| compound | symmetry | system | method | result |
|---|---|---|---|---|
| HfPtCuIn(110) surface | F-43m | 9.1 Å thick film | LDA | workfunction 4.25 eV |
| RbRuF6 (rubidium hexafluororuthenate(V)) | - | (11-20)-oriented film, ≈8-Å-thick layer | HISS | highest spin moment of any atom 1.982 μB |
| SnSiGe2 | Pm | neutral antisite germanium on the silicon sublattice (Ge_Si) (next to 4 Ge), relative to the pure elements, supercell of 32 atoms | r²SCAN | defect formation enthalpy ΔHf -0.08 eV |
| MgZnO2 | P-4m2 | (100) surface, 4.9 Å film | GGA-PBEsol | EA 3.57 eV |